r2SCAN + Landauer transport gives interstitial N at the Σ3 (112)[1-10] STGB in CsCl-structured NiAl (2.49 solute atoms per nm²) (remark: this method missed its lab check on pure metals' clean boundaries) a specific resistance added to the clean boundary's of 0.403 fΩ m², a specific resistance of 0.693 fΩ m², a mean electron reflection probability of 42.1 % and a Landauer conductance per area of 0.6067 ×10¹⁵ S/m². r2SCAN + Landauer transport predicts that interstitial O at the asymmetric 33.6° grain boundary (-2 -13 5)/(-3 -3 2) (Σ33) in bcc Mo (site ranked 1 of 90 from the most stable by a learned potential, 0.72 solute atoms per nm²) (remark: this method missed its lab check on pure metals' clean boundaries) has a specific resistance added to the clean boundary's of 0.037 fΩ m², a specific resistance of 0.876 fΩ m², a mean electron reflection probability (incident from the (-2 -13 5) grain) of 51.9 %, a mean electron reflection probability (incident from the (-3 -3 2) grain) of 51.2 % and a Landauer conductance per area of 0.5885 ×10¹⁵ S/m². r2SCAN + Landauer transport predicts that the fcc Ir Σ9 (221)[1-10] symmetrical tilt grain boundary containing C (interstitial, 2.25 solute atoms per nm²) (remark: this method missed its lab check on pure metals' clean boundaries; may not be converged) has a specific resistance added to the clean boundary's of 0.069 fΩ m², a specific resistance of 0.704 fΩ m², a mean electron reflection probability of 58.0 % and a Landauer conductance per area of 0.8239 ×10¹⁵ S/m². LAK + Landauer transport gives interstitial C at the asymmetric 35.4° grain boundary (1 -4 1)/(-11 -4 5) (Σ27) in fcc Cu (site ranked 2 of 65 from the most stable by a learned potential, 1.23 solute atoms per nm²) (remark: the same calculation in r2SCAN missed its lab check on pure metals' clean boundaries) a specific resistance added to the clean boundary's of 0.143 fΩ m², a specific resistance of 0.314 fΩ m², a mean electron reflection probability of 26.2 % and a Landauer conductance per area of 0.8332 ×10¹⁵ S/m². LAK + Landauer transport predicts that substitutional Si on Ru sites at the Σ3 (111)[1-10] STGB in CsCl-structured RuAl (1.62 solute atoms per nm²) (remark: the same calculation in r2SCAN missed its lab check on pure metals' clean boundaries; may not be converged) has a specific resistance added to the clean boundary's of 0.49 fΩ m², a specific resistance of 2.02 fΩ m², a mean electron reflection probability of 73.7 % and a Landauer conductance per area of 0.3645 ×10¹⁵ S/m². LAK + Landauer transport predicts that F at the (10-12)[1-210] symmetric tilt grain boundary in hcp Ru (substituting for Ru, 5.84 solute atoms per nm²) (remark: the same calculation in r2SCAN missed its lab check on pure metals' clean boundaries; the solute changed the boundary's structure) has a specific resistance added to the clean boundary's of 0.175 fΩ m², a specific resistance of 0.724 fΩ m², a mean electron reflection probability of 55.9 % and a Landauer conductance per area of 0.7713 ×10¹⁵ S/m². LAK + Landauer transport gives interstitial C at the Σ3 (112)[1-10] symmetric tilt grain boundary in L12 Al3Sc (0.61 solute atoms per nm²) (remark: the same calculation in r2SCAN missed its lab check on pure metals' clean boundaries; may not be converged) a specific resistance added to the clean boundary's of 0.1 fΩ m², a specific resistance of 1.87 fΩ m², a mean electron reflection probability of 51.2 % and a Landauer conductance per area of 0.2738 ×10¹⁵ S/m². PBEsol + Landauer transport predicts that H solute at the fcc Rh Σ7 (321)[-111] STGB (interstitial, 1.23 solute atoms per nm²) (remark: the same calculation in r2SCAN missed its lab check on pure metals' clean boundaries; may not be converged) has a specific resistance added to the clean boundary's of -0.003 fΩ m², a specific resistance of 0.504 fΩ m², a mean electron reflection probability of 53.6 % and a Landauer conductance per area of 1.064 ×10¹⁵ S/m². LAK + Landauer transport predicts that substitutional C on Si sites at the (131) twin boundary in C54 TiSi2 (2.74 solute atoms per nm², with a the shortest axis and c the longest) (remark: the same calculation in r2SCAN missed its lab check on pure metals' clean boundaries; may not be converged) has a specific resistance added to the clean boundary's of 0.070 fΩ m², a specific resistance of 1.98 fΩ m², a mean electron reflection probability of 55.4 % and a Landauer conductance per area of 0.2802 ×10¹⁵ S/m².